DFT results

tetragonal Ti2CN(110) (P4/mmm, tetragonal) (thickness t = 8.5 Å) was studied in PBE (remark: doubtful: it includes the strain energy of another functional's geometry), where its surface energy equals 1.33 J/m². trigonal ordered Mg0.5Zn0.5Se(11-20) (P3m1, trigonal) (thickness t = 8.3 Å) was studied in r2SCAN+D4, where its electron affinity equals 3.32 eV. Within r2SCAN, Y2Re2AlSb (Amm2) is found to have a density of states within about 0.2 eV of the Fermi level of 0.628 states/eV per atom. Within LDA, a neutral In-on-Ga antisite (site 2 of 2) in InGa2AlO6 (R3) (40-atom cell) is found to have a mean outward shift of the defect site's first shell of neighbours of 0.111 Å and a largest shift of a host atom of 0.165 Å. Si_B in a sheet of BN (Si doping level: 6.25%) was studied in HSEsol (remark: doubtful), where its ionization energy equals 5.19 eV. Within HSE06, the (10-10) surface of 4H-SiC (P63mc) (8.0 Å film, hydrogen-capped) is found to have a computed band gap of 3.77 eV. When bulk SiC (4H, P63mc) is measured, the band gap is 3.26 eV (below 5 K). Within r2SCAN, the (101) surface of KFe2As2 (I4/mmm) (7.1 Å film) is found to have a magnetic moment of 0.82 μB per atom. Within HSEsol, tetragonal AgTlI2 (I4/mcm, tetragonal) is found to have a computed band gap of 1.83 eV.